Simulation summary

Within r2SCAN+rVV10, Zn3/H-Si(111), with one H on every top Si atom (lowest-energy structure found, unreacted with the surface) (remark: this method missed its lab check) is found to have an energy gain per atom on clustering of isolated adatoms (positive if clustering is favourable) of 0.23 eV, a ΔE for detaching one adatom to infinite separation on the surface of 0.53 eV, a formation energy per metal atom (reference: bulk metal) of 1.36 eV and an energy released per atom on forming the adsorbed cluster from free gas-phase atoms (positive if exothermic) of 0.33 eV.
Co4 adsorbed on CH3-terminated α-cristobalite SiO2(101) (4.9 Si-CH3/nm²) (lowest-energy structure found, unreacted with the surface) was studied in DFT (PBEsol) (remark: the same calculation in r2SCAN+rVV10 missed its lab check; rests on an intact structure that is metastable against reacting with the surface), where its energy gain per atom on clustering of isolated adatoms (positive if clustering is favourable) equals 2.40 eV, its formation energy per metal atom (reference: bulk metal) equals 2.97 eV, its energy released per atom on forming the adsorbed cluster from free gas-phase atoms (positive if exothermic) equals 2.85 eV and its binding energy relative to separate adsorbed clusters of 2 and 2 atoms (positive if bound) equals 3.49 eV.
Sn_5 cluster on hydroxylated α-Al2O3(0001) with 15.3 bridging OH groups per nm² (lowest-energy structure found, unreacted with the surface) was studied in r2SCAN+rVV10 (remark: this method missed its lab check), where its energy gain per atom on clustering of isolated adatoms (positive if clustering is favourable) equals 1.33 eV, its energy released per atom on forming the adsorbed cluster from free gas-phase atoms (positive if exothermic) equals 2.70 eV and its binding energy relative to separate adsorbed clusters of 3 and 2 atoms (positive if bound) equals 2.74 eV.
a 2-atom W cluster adsorbed on H-passivated Ge(100)-2×1, one H bonded to every dimer atom (most stable structure found, including reactions with the surface) was studied in r2SCAN+rVV10 (remark: this method missed its lab check; it reacts with the surface, and a lower structure may well be missing), where its energy gain per atom on clustering of isolated adatoms (positive if clustering is favourable) equals 1.38 eV, its formation energy per metal atom (reference: bulk metal) equals 2.68 eV and its energy released per atom on forming the adsorbed cluster from free gas-phase atoms (positive if exothermic) equals 5.67 eV.